First-principles data

Within PW91, Sc replacing Nb (Sc_Nb) in MoNbS4 [P-6m2, No. 187] (1/4 substitution) is found to have an average DOS within approximately ±0.4 eV of the Fermi level of 0.274 states/eV per atom.

Au replacing Hg (Au_Hg) in ordered Hg0.5Zn0.5Se [R3m, No. 160] (1/7 substitution) was studied in DFT-PBE, where its theoretical energy gap between occupied and unoccupied states equals 0.000 eV.

Zr2HCl [P-4m2] was studied in DFT-PBE, where its cell length a equals 3.212 Å and its length of lattice vector c equals 6.641 Å.

A neutral Ge-site vacancy (V_Ge) (site 1 of 2) in ZrHfGe2O8 [I-4, No. 82] (24-atom simulation cell) was studied in DFT-PBE, where its theoretical maximum gap around the Fermi energy equals 3.172 eV and its theoretical energy gap between occupied and unoccupied states equals 0.346 eV.

Within DFT-PBEsol, AlIn2P3(11-20) surface [P3m1, No. 156] (8.1 Å thick layer) is found to have an average distance from each atom to its closest neighbor of 2.430 Å, a geometric slab thickness excluding atomic radii of 6.788 Å and a shortest interatomic distance d_min of 2.328 Å.

Within DFT-PBEsol, Sn replacing Nb (Sn_Nb) (site 4 of 5) in Nb5TaZr2N5 [Pmm2, No. 25] (1/10 substitution) is found to have an average DOS within approximately ±0.4 eV of the Fermi level of 0.567 states/eV per atom.

Neutral Li in an interstitial position (Li_i) in yttrium orthoniobate (YNbO4) [P2_1, No. 4] (24-atom simulation cell) was studied in DFT-PBEsol (remark: doubtful: the moment doesn't fit the electron count, so bands are partly filled on this k-mesh), where its cell spin magnetic moment equals 0.770 μB and its largest local magnetic moment (spin contribution) equals 0.207 μB.

Within rev-vdW-DF2, a neutral O self-interstitial (O_i) in tungsten(IV) oxide (WO2) [P6_3/mmc, No. 194] (24-atom supercell, O-rich conditions) is found to have a ΔEf of 2.77 eV.

NiCoB2(100) surface [C2/m, No. 12] (7.2 Å thick layer) was studied in DFT-PBEsol, where its specific surface energy equals 2.48 J/m².

Within DFT-PBE, Ti replacing Hf (Ti_Hf) in ordered Hf0.5Zr0.5Mo2 [F-43m, No. 216] (1/4 substitution) is found to have a substitution energy E_sub of 0.56 eV.

Neutral H in an interstitial position (H_i) in chromic fluoride (CrF3) [R-3c, No. 167] (32-atom simulation cell) was studied in DFT-PBE, where its cell spin magnetic moment equals 25 μB and its largest local magnetic moment (spin contribution) equals 3.215 μB.

Within DFT-PBEsol, a (11-20) slab of cadmium tin diphosphide (CdSnP2) [P3m1, No. 156] (4.1 Å thick layer) is found to have an ionization potential of 5.57 eV.

Within DFT-r2SCAN, the (0001) surface of lonsdaleite (C) [P63/mmc] (6.2 Å film, hydrogen-capped) is found to have a theoretical smallest direct gap of 3.026 eV. In experiments on bulk C (diamond, Fd-3m), the smallest direct gap is 7.4 eV (298 K).

Within PET-OMAD-S (machine-learned potential), the (100) surface of YSc2InN4 [I4/mmm] (9.3 Å film) is found to have a specific surface energy of 0.99 J/m².

ordered GaP0.5Sb0.5(11-20) surface [P3m1, No. 156] (6.2 Å thick layer) was studied in PBE+D3, where its ionization potential equals 5.01 eV.

An atomically thin sheet of romarchite (tin(II) oxide) (number of layers: 2) was studied in DFT (LDA), where its energy of cleavage equals 0.49 J/m².